compound	symmetry	system	theory	remark	result
Si	-	pair made of Pt at a substitutional site and interstitial C, total magnetic moment 1 μB for q = +1 and 0 μB for q = 0, metastable configuration at q = +1	DD-r2SCAN	the same atoms are lower as another defect; the spin is unsure	generalised configuration coordinate offset ΔQ between the +1 and 0 charge states 1.39 amu^½ Å; maximum atomic displacement between charge states +1 and 0 0.10 angstrom
an O vacancy near the interface of amorphous Al2O3 on SnO(001)	-	6.1 Å into the amorphous Al2O3 from interface 2, at a site bonded to 3 Al	HSE06+D3(BJ)	one site in one model; one charge is only metastable; not converged with the cell's size; this method missed its lab check; includes rebonding	mass-weighted structural difference between the equilibrium geometries in charge states +1 and 0 6.4 amu^½ Å
near-interface V_O, SiO2 on the polar faces of Al0.25Ga0.75N	-	interface 1, a-SiO2 on the metal face of Al0.25Ga0.75N(0001), 2.6 Å into the SiO2, site coordinated by 2 Si	HSE06	one site in one model; this method missed its lab check; includes rebonding	mass-weighted structural difference between the equilibrium geometries in charge states +2 and 0 10.7 amu^½ Å
A-type La2O3	-	F-for-O substitution, O site, CN = 6 (La), d_avg = 2.73 Å, M = 1 μB (q = 0), 0 μB (q = -1), metastable at q = -1	HISS	-	generalised configuration coordinate offset ΔQ between the 0 and -1 charge states 2.36 amu^½ Å; maximum atomic displacement between charge states 0 and -1 0.08 angstrom
an O vacancy near the interface of SiO2 on GaN(1-100)	-	4.5 Å into the amorphous SiO2 from interface 1, at a site bonded to 2 Si	HSE06	one site in one model; not converged with the cell's size; this method missed its lab check; includes rebonding	mass-weighted structural difference between the equilibrium geometries in charge states +2 and 0 14.2 amu^½ Å
MgO	-	Tc-for-Mg substitution, spin-polarized, total moment 2 μB at charge state +1 and 1 μB at charge state 0	HISS	-	generalised configuration coordinate offset ΔQ between the +1 and 0 charge states 1.08 amu^½ Å; maximum atomic displacement between charge states +1 and 0 0.10 angstrom
4H-SiC	-	pair made of a Ge-for-Si substitution and the C vacancy, on the hexagonal site of Si and the quasi-cubic site of C, magnetic moment 0 μB at charge 0 and 1 μB at charge -1, metastable configuration at charge -1	DD-r2SCAN	-	generalised configuration coordinate offset ΔQ between the 0 and -1 charge states 1.93 amu^½ Å; maximum atomic displacement between charge states 0 and -1 0.14 angstrom
ordered Hf0.5Zr0.5O2	Pc	pair made of a F-for-O substitution and interstitial H, at an O site coordinated by 1 Hf and 2 Zr (mean distance 2.11 Å), magnetic moment 0 μB in charge state 0 and 1 μB in charge state -1	HSE06	one charge is never the lowest (negative U)	generalised configuration coordinate offset ΔQ between the 0 and -1 charge states 3.16 amu^½ Å; maximum atomic displacement between charge states 0 and -1 0.28 angstrom
GaN	-	pair made of the Ga vacancy and interstitial F, spin-polarized, total moment 0 μB at charge state -2 and 1 μB at charge state -3	HSE06	one charge is never the lowest (negative U)	generalised configuration coordinate offset ΔQ between the -2 and -3 charge states 6.42 amu^½ Å; maximum atomic displacement between charge states -2 and -3 1.25 angstrom
ZnO	-	pair made of an Ag-for-Zn substitution and the O vacancy, spin-polarized, total moment 1 μB at charge state 0 and 0 μB at charge state -1	HSE06	one charge is never the lowest (negative U)	generalised configuration coordinate offset ΔQ between the 0 and -1 charge states 3.55 amu^½ Å; maximum atomic displacement between charge states 0 and -1 0.25 angstrom
beta-Si3N4	P63/m	pair made of a B-for-Si substitution and the N vacancy, N site with 3 Si ligands, mean bond length 1.73 Å, net spin moment 0 μB when the charge is 0 and 1 μB when it is -1	HISS	one charge is never the lowest (negative U)	generalised configuration coordinate offset ΔQ between the 0 and -1 charge states 1.77 amu^½ Å; maximum atomic displacement between charge states 0 and -1 0.23 angstrom
low quartz (SiO2)	-	pair made of a C-for-Si substitution and the O vacancy, total magnetic moment 0 μB for q = +2 and 1 μB for q = +1, metastable configuration at q = +2	DD-r2SCAN	one charge is never the lowest (negative U)	generalised configuration coordinate offset ΔQ between the +2 and +1 charge states 3.70 amu^½ Å; maximum atomic displacement between charge states +2 and +1 0.60 angstrom
antiferrodistortive SrTiO3	-	Cu-for-Ti substitution, spin-polarized, total moment 1 μB at charge state +2 and 0 μB at charge state +1	HSE06	depends on the cell's size; may include a distortion of the host itself	generalised configuration coordinate offset ΔQ between the +2 and +1 charge states 3.04 amu^½ Å; maximum atomic displacement between charge states +2 and +1 0.27 angstrom
AlN	-	pair made of a Si-for-Al substitution and the N vacancy, total magnetic moment 1 μB for q = +3 and 0 μB for q = +2, metastable configuration at q = +3	DD-r2SCAN	one charge is never the lowest (negative U); the pair isn't bound at some charges	generalised configuration coordinate offset ΔQ between the +3 and +2 charge states 2.73 amu^½ Å; maximum atomic displacement between charge states +3 and +2 0.39 angstrom
alpha-Al2O3	-	interstitial Mo, spin-polarized, total moment 2 μB at charge state +4 and 3 μB at charge state +3	r2SCAN	the same atoms are lower as another defect; an unsure charge correction	generalised configuration coordinate offset ΔQ between the +4 and +3 charge states 0.95 amu^½ Å; maximum atomic displacement between charge states +4 and +3 0.08 angstrom
HfSiO4	I41/amd	Co on Hf's site, net spin 3 μB at charge -2 and 2 μB at charge -3	HISS	-	generalised configuration coordinate offset ΔQ between the -2 and -3 charge states 2.57 amu^½ Å; maximum atomic displacement between charge states -2 and -3 0.25 angstrom
near-interface oxygen interstitial in a-Al2O3/ML-MoS2	-	0.2 Å into the monolayer MoS2 from interface 1, bonded to 1 S at charge 0, bonded to 1 Al + 1 S at charge -2	HSE06+D3(BJ)	one site in one model; one charge is only metastable; includes a wider rearrangement of the stack; the defect moves or rebonds away from this site; not converged with the cell's size; this method missed its lab check; includes rebonding	mass-weighted structural difference between the equilibrium geometries in charge states 0 and -2 17.2 amu^½ Å
anatase TiO2	I41/amd	Ti vacancy, spin-polarized, total moment 1 μB at charge state -3 and 0 μB at charge state -4	r2SCAN	one charge is never the lowest (negative U)	generalised configuration coordinate offset ΔQ between the -3 and -4 charge states 2.02 amu^½ Å; maximum atomic displacement between charge states -3 and -4 0.15 angstrom
C	Fd-3m	Pd at a substitutional site, spin-polarized, total moment 0 μB at charge state +2 and 1 μB at charge state +1	HISS	-	generalised configuration coordinate offset ΔQ between the +2 and +1 charge states 1.42 amu^½ Å; maximum atomic displacement between charge states +2 and +1 0.13 angstrom
vacant O site near the boundary between HfO2 and GaAs(110)	-	5.4 Å into amorphous HfO2 from interface 1, the upper GaAs(110) face against HfO2, site bonded to 3 Hf	HSE06	one site in one model; the glass itself may hold the carrier; not converged with the cell's size; a lower structure may be missing; this method missed its lab check; includes rebonding	mass-weighted structural difference between the equilibrium geometries in charge states +2 and 0 24.9 amu^½ Å
interstitial H near the interface of ZrO2/SiO2 on Si(001)	-	1.4 Å into the amorphous ZrO2 from interface 3, the second interface of SiO2 with ZrO2, bonded to 1 O at charge +1, bonded to 2 Zr at charge -1	HSE06	one site in one model; one charge is only metastable; the H stays a proton, with its electrons on the stack's own atoms; not converged with the cell's size; this method missed its lab check; includes rebonding	mass-weighted structural difference between the equilibrium geometries in charge states 0 and -1 16.8 amu^½ Å
S at the O site near the interface of a-HfO2 on ML MoS2	-	d = 1.4 Å from interface 2 into a-HfO2, local coordination 4 × Hf	HSE06+D3(BJ)	one site in one model; includes a wider rearrangement of the stack; not converged with the cell's size; this method missed its lab check; includes rebonding	mass-weighted structural difference between the equilibrium geometries in charge states +2 and 0 18.5 amu^½ Å
beta-Ga2O3	-	native O interstitial, total magnetic moment 1 μB for q = -1 and 0 μB for q = -2, metastable configuration at q = -2	HSE06	one charge is never the lowest (negative U)	generalised configuration coordinate offset ΔQ between the -1 and -2 charge states 5.03 amu^½ Å; maximum atomic displacement between charge states -1 and -2 0.41 angstrom
monoclinic HfO2	P21/c	pair made of an In-for-Hf substitution and a Nb-for-Hf substitution, spin-polarized, total moment 0 μB at charge state 0 and 1 μB at charge state -1	r2SCAN	-	generalised configuration coordinate offset ΔQ between the 0 and -1 charge states 1.31 amu^½ Å; maximum atomic displacement between charge states 0 and -1 0.10 angstrom